r2SCAN+D3(BJ)-ATM predicts that delta-GaSe (P63mc) (+1.2% biaxial strain in the (0001) plane) has a strain energy per atom of 2.697 meV/atom and a mean in-plane stress σ∥ (positive = tensile) of 1.422 GPa.
EAM (force field) predicts that the Fe-Pt-Ni compound FePtNi₂ (Pmm2, No. 25) (-3% equibiaxial strain in (001)) has a strain energy per atom of 10.16 meV/atom and a mean in-plane stress σ∥ (positive = tensile) of -5.146 GPa.
PET-OMat-S (machine-learned potential) gives the beryllium zinc telluride BeZn₃Te₄ (P3m1, No. 156) ([11̄00]–[0001] shear strain: +3.6%) a strain energy per atom of 2.270 meV/atom and a shearing stress of 0.732 GPa.
SevenNet-l3i5 (machine-learned potential) gives the vanadium chromium selenide VCrSe₂ (C2/m, No. 12) (+2% equibiaxial strain in (001)) (remark: doubtful) a strain energy per atom of 6.855 meV/atom and a mean in-plane stress σ∥ (positive = tensile) of 3.030 GPa.